Calculated properties

CuAgB2S4 (I-4) was studied in r²SCAN, where its transverse speed of sound in a polycrystal equals 3.181 km/s and its elastic Debye temperature equals 428.9 K.
triclinic HfAu2BaSe3S (P1) was studied in PBEsol, where its transverse speed of sound in a polycrystal equals 1.034 km/s and its elastic Debye temperature equals 116.2 K.